First-principles data

HSE predicts that Mg2Cr3O8 (space group P63mc) has a calculated E_gap of 2.1 eV.
r²SCAN predicts that BaV6Se8 (space group R-3) has an E_f of -1.1 eV atom⁻¹.
r²SCAN predicts that AgRuVO6 (space group C2/c) has a V/N of 11 Å³ per atom.
r²SCAN gives V5Ru2 (space group C2/m) an interband imaginary permittivity ε″ at 3 eV of 31 and an interband imaginary permittivity ε″ at 5 eV of 11.